Calculated properties

With PBEsol, we obtain for Al4Co (Cmmm) (remark: doubtful) a density of states within about 0.2 eV of the Fermi level of 0.278 states/eV per atom. Calculations on HgZnCdMgTe4 (Pmm2) (-2% axial strain in the [010] direction) with PBEsol+D3 yield a calculated smallest direct gap of 0.651 eV. With PBEsol, we obtain for MnAuNiAl (Pmmm) (remark: not the ground state) a bulk modulus of 163 GPa. With r2SCAN, we obtain for Ca2Co2O5 (P4/mmm) (remark: not the ground state; doubtful) a density of states within about 0.2 eV of the Fermi level of 0.720 states/eV per atom, a spin polarisation near the Fermi level of -58.92 % and a largest spin moment on one atom of 2.258 μB.